Within r2SCAN meta-GGA, tetragonal Zr3MgN4 [I4/mmm] is found to have a density of 6.30 g/cm3, a decomposition energy (negative if stable) of 14 meV atom⁻¹, an atomisation energy per atom of 6.54 eV per atom and a DOS at the Fermi level of 0.22 per eV per atom. Within r²SCAN+rVV10, NaInTe2 [Ibam] is found to have a density of 5.27 g/cm3 and an atomisation energy per atom of 2.93 eV per atom. tetragonal AlBiTeCl4 [I-4] was studied in r2SCAN meta-GGA, where its density equals 3.75 g/cm3, its decomposition energy (negative if stable) equals -8 meV atom⁻¹ and its atomisation energy per atom equals 3.23 eV per atom. Within r2SCAN meta-GGA, monoclinic CdAg2SiTeSe3 [Cm] is found to have a density of 5.53 g/cm3, a decomposition energy (negative if stable) of 51 meV atom⁻¹ and an atomisation energy per atom of 3.04 eV per atom. YSc2N3 [Immm] was studied in r2SCAN meta-GGA, where its density equals 4.89 g/cm3, its decomposition energy (negative if stable) equals 63 meV atom⁻¹ and its atomisation energy per atom equals 6.46 eV per atom. Within r2SCAN meta-GGA, orthorhombic Sn2Sr3O7 [Cmcm] is found to have a density of 5.96 g/cm3, a decomposition energy (negative if stable) of 1 meV atom⁻¹ and an atomisation energy per atom of 5.20 eV per atom. Within r2SCAN meta-GGA, orthorhombic AlNi2Y2 [Immm] is found to have a density of 5.73 g/cm3, a decomposition energy (negative if stable) of -11 meV atom⁻¹, an atomisation energy per atom of 4.75 eV per atom and a DOS at the Fermi level of 0.58 per eV per atom. Within r2SCAN meta-GGA, Al2GeS [I-42d] is found to have a density of 3.01 g/cm3, a decomposition energy (negative if stable) of 41 meV atom⁻¹ and an atomisation energy per atom of 4.01 eV per atom. orthorhombic CrHo3C3 [Cmcm] was studied in r2SCAN meta-GGA, where its density equals 8.74 g/cm3, its decomposition energy (negative if stable) equals -32 meV atom⁻¹ and its DOS at the Fermi level equals 0.36 per eV per atom. Within r²SCAN+U, trigonal potassium nickel(IV) periodate (KNiIO6) [P312] is found to have a density of 4.12 g/cm3 and a decomposition energy (negative if stable) of 13 meV atom⁻¹. In2SbP [P-4m2] was studied in r²SCAN+rVV10, where its density equals 5.33 g/cm3, its decomposition energy (negative if stable) equals 43 meV atom⁻¹ and its atomisation energy per atom equals 3.14 eV per atom. rhombohedral ScY3O6 [R-3] was studied in r2SCAN meta-GGA, where its density equals 4.80 g/cm3, its decomposition energy (negative if stable) equals -5 meV atom⁻¹ and its atomisation energy per atom equals 7.22 eV per atom. Within r²SCAN+U, monoclinic Cu2YO4 [C2/c] is found to have a density of 6.11 g/cm3 and a decomposition energy (negative if stable) of -43 meV atom⁻¹. rhombohedral Co9Lu2Ca [R-3m] was studied in r2SCAN meta-GGA, where its density equals 8.91 g/cm3, its decomposition energy (negative if stable) equals 53 meV atom⁻¹, its atomisation energy per atom equals 4.51 eV per atom and its DOS at the Fermi level equals 0.84 per eV per atom. Y3NiGe2 [Pnma] was studied in DFT (PBEsol), where its density equals 6.03 g/cm3, its decomposition energy (negative if stable) equals -13 meV atom⁻¹ and its DOS at the Fermi level equals 0.72 per eV per atom. Within r²SCAN+rVV10, tetragonal Au2CuAsSe4 [I-4] is found to have a density of 7.43 g/cm3, a decomposition energy (negative if stable) of 142 meV atom⁻¹, an atomisation energy per atom of 3.17 eV per atom and a DOS at the Fermi level of 0.25 per eV per atom. orthorhombic Sn3InY2 [Amm2] was studied in r2SCAN meta-GGA, where its density equals 6.87 g/cm3, its decomposition energy (negative if stable) equals 25 meV atom⁻¹, its atomisation energy per atom equals 4.02 eV per atom and its DOS at the Fermi level equals 0.52 per eV per atom. Within r2SCAN meta-GGA, Cu2BeGeS4 [I-4] is found to have a density of 4.08 g/cm3, a decomposition energy (negative if stable) of -1 meV atom⁻¹ and an atomisation energy per atom of 4.03 eV per atom. hexagonal NbSnSe2 [P-6m2] was studied in r²SCAN+rVV10, where its density equals 6.54 g/cm3, its decomposition energy (negative if stable) equals 6 meV atom⁻¹, its atomisation energy per atom equals 4.66 eV per atom and its DOS at the Fermi level equals 0.29 per eV per atom. orthorhombic Bi4Sn2Tl3 [Cccm] was studied in r²SCAN+rVV10, where its density equals 10.29 g/cm3, its decomposition energy (negative if stable) equals 32 meV atom⁻¹, its atomisation energy per atom equals 2.67 eV per atom and its DOS at the Fermi level equals 0.42 per eV per atom. Within r2SCAN meta-GGA, PrPtSn [P-62m] is found to have a density of 10.77 g/cm3, a decomposition energy (negative if stable) of -99 meV atom⁻¹ and a DOS at the Fermi level of 0.29 per eV per atom. CsCl-type ZnZr was studied in r²SCAN+rVV10, where its density equals 7.16 g/cm3, its decomposition energy (negative if stable) equals -29 meV atom⁻¹, its atomisation energy per atom equals 4.16 eV per atom and its DOS at the Fermi level equals 0.15 per eV per atom. tetragonal Tb2SbN [P4/nmm] was studied in r²SCAN+rVV10, where its density equals 8.31 g/cm3, its decomposition energy (negative if stable) equals 57 meV atom⁻¹ and its DOS at the Fermi level equals 0.08 per eV per atom. Within r2SCAN meta-GGA, tetragonal CuTi2 [I4/mmm] is found to have a density of 5.80 g/cm3, a decomposition energy (negative if stable) of -21 meV atom⁻¹, an atomisation energy per atom of 4.54 eV per atom and a DOS at the Fermi level of 0.45 per eV per atom. Within r2SCAN meta-GGA, tetragonal ZnHgMg2Se4 [I-42m] is found to have a density of 5.02 g/cm3, a decomposition energy (negative if stable) of 14 meV atom⁻¹ and an atomisation energy per atom of 2.93 eV per atom. rhombohedral Lu4Ca3O9 [R3] was studied in r2SCAN meta-GGA, where its density equals 6.96 g/cm3, its decomposition energy (negative if stable) equals 96 meV atom⁻¹ and its atomisation energy per atom equals 6.59 eV per atom. Within vdW-DF-cx, trigonal SbTe [P-3m1] is found to have a density of 6.58 g/cm3, a decomposition energy (negative if stable) of 1 meV atom⁻¹ and a DOS at the Fermi level of 0.02 per eV per atom. Within r2SCAN meta-GGA, monoclinic RhMn4S8 [C2/m] is found to have a density of 4.22 g/cm3, a decomposition energy (negative if stable) of 44 meV atom⁻¹ and an atomisation energy per atom of 4.03 eV per atom. Within r2SCAN meta-GGA, tetragonal InAgZr6 [I-4m2] is found to have a density of 7.34 g/cm3, an atomisation energy per atom of 5.06 eV per atom and a DOS at the Fermi level of 0.776 per eV per atom. Within r²SCAN+rVV10, triclinic Cs3Te2Se2 [P-1] is found to have a density of 4.54 g/cm3, a decomposition energy (negative if stable) of 104 meV atom⁻¹, an atomisation energy per atom of 2.78 eV per atom and a DOS at the Fermi level of 0.70 per eV per atom. Within r²SCAN+U, monoclinic V2Nb2SrO11 [Cm] is found to have a density of 3.86 g/cm3 and a decomposition energy (negative if stable) of -2 meV atom⁻¹. Within rev-vdW-DF2, monoclinic ordered Hf0.5Zr0.5S3 [Pm] is found to have a density of 4.67 g/cm3 and a decomposition energy (negative if stable) of 0 meV atom⁻¹.